Computed values

Calculations on 2H-MoSe2 (P63/mmc) with N on 1.56% of the Se sites (5.0×10²⁰ cm⁻³) (bulk layered crystal, periodic array of neutral dopants, at the undoped r2SCAN+rVV10 lattice, no spin-orbit coupling) with r2SCAN on r2SCAN+rVV10 geometries (remark: not checked against measurements; its carriers are neither clearly free nor bound; the valence band edge is ill-defined) yield a computed VBM-referenced mean energy of the in-gap impurity band (IB) for minority spin of 0.15 eV, a computed minority-spin in-gap impurity band minimum (energy above the VBM) of 0.10 eV, a computed upper limit of the minority-spin band of impurity gap states above the valence-band maximum (VBM) of 0.23 eV, a degree of filling of the minority-spin dopant band in the forbidden gap of 9 %, a N site-projected character of the minority-spin impurity band (IB) within the bandgap of 12 % and a weight of the minority-spin in-gap impurity band on the neighbors of N of 14 %.